Computed values

Ba3MoO6 (C2/m) by r2SCAN+D3(BJ)-ATM => calculated direct gap Eg,dir 2.756 eV
Rb2NaLiSe2 (P-4m2) by DFT-PBEsol => calculated direct gap Eg,dir 2.232 eV